Simulation summary

* GaN4Pb2Ta (P4mm): MACE-MPA-0+D3(BJ) (machine-learned potential) volume 15.0 Å³ per atom
* Rb3Na2Br5 (I4/mmm), +4.5% biaxial strain in the (001) plane: r2SCAN+D3(BJ) hole mass (harmonic mean over directions) 1.848 m_e, energy relative to the unstrained cell 16.17 meV/atom, mean in-plane stress, positive in tension 1.426 GPa
* Ba2O6SnTi (P4/mmm), +1.5% biaxial strain in (001), no Poisson relaxation: HSE06 calculated smallest direct gap 3.703 eV
* ordered WSe1.5S0.5, two-dimensional crystal, biaxial in-plane strain ε = +0.5%: r2SCAN+rVV10 (remark: doubtful) electron affinity 3.97 eV